{"compound": "hydrolytic cleavage of the Ge-Ge bond of Ge(GeH3)2(OH)-GeH3 in liquid water (cluster model for Ge)", "system": "3 additional explicit water molecules, pure water, direct pathway without an adduct", "method": "ωB97M-V/C-PCM//B3LYP-D4", "remark": "this method missed its lab check; in ωB97M-V/SMD it lies below a neighboring minimum, so is no barrier from that side", "Gibbs free energy change from the isolated reactants to the second transition state (hydrogen transfer) at 25 °C [kJ/mol]": 128.5}